{"compound": "Ta₂WO₇ (tantalum tungsten oxide)", "space_group": "P2/c, no. 13", "method": "r2SCAN+rVV10", "volume [Å³/atom]": 11.5}
{"compound": "BiIrSbO₇", "space_group": "P-1, no. 2", "method": "r2SCAN+rVV10", "volume [Å³/atom]": 12.0}
{"compound": "Mg₃NTe₂", "space_group": "P2₁/m, no. 11", "method": "r2SCAN+rVV10", "volume [Å³/atom]": 22.9}
{"compound": "NiInGe", "space_group": "Cmce", "method": "r2SCAN", "volume [Å³/atom]": 16.9}
{"compound": "Ag₂MnSnTe₄ (silver manganese tin telluride)", "space_group": "I-42m, no. 121", "method": "r2SCAN+rVV10", "volume [Å³/atom]": 32.4}
{"compound": "intermetallic TiNbVIn", "space_group": "F-43m, no. 216", "method": "r2SCAN", "volume [Å³/atom]": 17.6}
{"compound": "K4LiSn2N3", "space_group": "P31m", "method": "r2SCAN", "volume [Å³/atom]": 20.5}
{"compound": "Mo₄C (molybdenum carbide)", "space_group": "P4/nmm, no. 129", "method": "r2SCAN", "volume [Å³/atom]": 13.5}
{"compound": "CuInSn₂SiN₄", "space_group": "P2₁/c, no. 14", "method": "r2SCAN+rVV10", "volume [Å³/atom]": 15.1}
{"compound": "NiSnTe₃ (nickel tin telluride)", "space_group": "P3, no. 143", "method": "r2SCAN+rVV10", "volume [Å³/atom]": 27.3}
{"compound": "Co₄Pd₁₂S₇ (cobalt palladium sulfide)", "space_group": "I-43m, no. 217", "method": "r2SCAN", "volume [Å³/atom]": 15.1}
{"compound": "TaNb₂Se₅ (tantalum niobium selenide)", "space_group": "P2₁/m, no. 11", "method": "r2SCAN+rVV10", "volume [Å³/atom]": 21.3}